DFT results

TASK run on In vacancy near where Al₂O₃ meets the cation-terminated (001) face of In₀.₅Ga₀.₅As, 9.3 Å into the In0.5Ga0.5As from interface 2, the lower cation-terminated (001) face of In0.5Ga0.5As against Al2O3, at a site bonded to 4 As (remark: one site in one model; a metastable level in HSE06; the same calculation in HSE06 missed its lab check) finished: ε(-1/-2) − E_VBM, In₀.₅Ga₀.₅As = 0.30 eV